Q: What does r2SCAN+rVV10 give for Ge(111), with one H on each top Ge atom, after replacing 4.8 H per nm² by Cl (1.25 nm² cell)?
A: The number of back bonds broken in the simulation cell is 0.

Q: What does r2SCAN+rVV10 give for a rearranged form of fluorinated monoclinic HfO2(-111), with F, after adsorbing 1.5 HF per nm² (1.31 nm² cell) (remark: a rebuilt layer, which a real surface needn't reach)?
A: The number of back bonds broken in the simulation cell is 5.